With DFT-r2SCAN, we obtain for the (11-20) surface of Y3Sc3NiTe2 [P-62m] (ending in Sc over 2 Y and NiTe2) a work function Φ of 3.32 eV.